| compound | symmetry | system | functional | result |
|---|---|---|---|---|
| Hf4CN3 | C2/c | +4.5% shear strain between [010] and [100] | LAK | mean density of states in a window of roughly ±0.4 eV centred on EF 0.248 states/eV per atom |
| ZrIrNiSn intermetallic | R3m | +2.4% uniaxial strain along [11-20], other dimensions held | HSE06 | mean density of states in a window of roughly ±0.2 eV centred on EF 0.514 states/eV per atom; mean magnitude of the group velocity on the Fermi surface 4.686 10⁵ m/s |
| ordered CdSn0.5Ge0.5P2 | Fmm2 | - | PBEsol | mass density 4.748 g/cm³; nearest-neighbor distance averaged over all atoms 2.421 angstrom |
| indium bismuth selenide (InBiSe2) | R3m | +1.5% uniaxial strain along [1-100] | r2SCAN+rVV10 | volume per atom 29 Å³/atom |
| Gd2NiAl4Si2 | I4/mmm | - | PBEsol+DMFT | largest persistent d-electron local moment in the paramagnet 0.011 μB; instantaneous d-shell moment (maximum over sites) 0.951 μB; quasiparticle mass enhancement factor m*/mb 1.014 |
| Nb3V5Pt intermetallic | Imm2 | - | PET-OMat-S (machine-learned potential) | minimum optical phonon frequency ω_min at the Γ point (imaginary modes negative) 100.9 1/cm |
| V5RhGa2 intermetallic | P-4m2 | - | MS2 | reflectance at 589 nm 60.84 %; n at 589 nm 3.374; imaginary part of the refractive index at 589 nm 3.916; n at 193 nm 1.345; imaginary part of the refractive index at 193 nm 2.173 |
| InGe2Te3 | Immm | -1.5% biaxial strain in the (001) plane | r2SCAN | mean density of states in a window of roughly ±0.2 eV centred on EF 0.273 states/eV per atom; E(ε) − E(0) 3.506 meV atom⁻¹; average in-plane normal stress (+ tensile, − compressive) -1.492 GPa |
| vanadium gallium sulfide (V2GaS4) | I41/amd | - | PBEsol+DMFT | largest persistent d-electron local moment in the paramagnet 2.367 μB; instantaneous d-shell moment (maximum over sites) 2.678 μB |
| Ti4Mo3 intermetallic | Cm | at 5 GPa | PET-MAD-S 1.6 (machine-learned potential) | volume per atom 16 Å³/atom |
| RbGdSeS | P2/m | on the lattice of CsGdSeS | HSE06 | theoretical bandgap energy 2.7 eV |
| Al2TiO5 | Pnnm | - | PBEsol | conduction-band effective mass 2.02 mₑ |